DFT results

CsTbSnI6 (P312) by r2SCAN+rVV10 shifted to the HSE06 gap → RI (long-wavelength limit) 2.07, high-frequency dielectric constant 4.27, optical constant n at 589 nm 2.19, Δn (long-wavelength limit) 0.059, birefringence Δn at 589 nm 0.097, V-number 10
Cs2PdBr2Cl2 (Cmmm) by r2SCAN+rVV10 shifted to the HSE06 gap → RI (long-wavelength limit) 1.74, high-frequency dielectric constant 3.03, optical constant n at 589 nm 1.79, Δn (long-wavelength limit) 0.217, birefringence Δn at 589 nm 0.267, V-number 21
SrTeO4 (P2/c) by r2SCAN shifted to the HSE06 gap → RI (long-wavelength limit) 1.83, high-frequency dielectric constant 3.36, optical constant n at 589 nm 1.87, Δn (long-wavelength limit) 0.044, birefringence Δn at 589 nm 0.051, V-number 34
Na3Li3HgCl8 (R-3m) by r2SCAN shifted to the HSE06 gap → RI (long-wavelength limit) 1.72, high-frequency dielectric constant 2.96, optical constant n at 589 nm 1.75, Δn (long-wavelength limit) 0.015, birefringence Δn at 589 nm 0.017, V-number 35